DFT results

When CoCuSbP [P3m1] (+2% (11-20) biaxial strain) is calculated with DFT-PBE, the strain normal to the (11-20) plane is -2.083 %.
When In5GaP5Sb [P3m1] is calculated with DFT-r2SCAN (remark: without LO-TO splitting), the highest zone-center phonon frequency is 344 cm-1.
We ran DFT-HSE06 on a sheet of WS2 (-2% biaxial strain in its plane) and found that its electron affinity is 3.65 eV.
We ran PET-MAD-S 1.6 (machine-learned potential) on In2GaP2Sb [P3m1] and found that its volume is 26.6 Å³/atom.
We ran DFT-PBE on Pt3In [Pm-3m] (using the Cd3In cell parameters) and found that its density of states within about 0.2 eV of the Fermi level is 1.270 states/eV per atom, its mean Fermi velocity is 2.380 10⁵ m/s, its elastic constant C11 is 5.55 GPa, its elastic constant C12 is -9.26 GPa and its elastic constant C44 is -7.56 GPa.
When WMoS3Se [P3m1] (-1% biaxial strain in the (0001) plane) is calculated with PBE+D3(BJ) (remark: without LO-TO splitting), the highest zone-center phonon frequency is 446 cm-1.
We ran PBE+rVV10L on VZr [Pm-3m] (uniaxially strained by +2.4% along [001]) and found that its density of states within about 0.4 eV of the Fermi level is 1.141 states/eV per atom, its largest spin moment on one atom is 1.949 μB, its energy relative to the unstrained cell is 2.772 meV/atom and its uniaxial stress, positive in tension is 1.971 GPa.
When PdCo2Si6 [P-3m1] is calculated with SevenNet-0 (machine-learned potential) (remark: without LO-TO splitting), the highest zone-center phonon frequency is 410 cm-1.
We ran DFT (LDA) on Pb3Se2Te [C2/m] (+2% (001) biaxial strain) and found that its volume is 29.8 Å³/atom.
We ran B3LYP on AlN (aluminum nitride) (-0.5% (10-10) biaxial strain) and found that its computed band gap is 6.06 eV. Experiment gives unstrained AlN (P63mc) a band gap of 6.1 eV.
When Sr2TiNbO6 [P4/mmm] (-2% biaxial strain in the (001) plane) is calculated with vdW-DF-cx, the computed band gap is 0.00 eV.
We ran PET-OMAD-S (machine-learned potential) on In7AlAs8 [Pmm2] (+3% (001) biaxial strain) and found that its volume is 28.2 Å³/atom.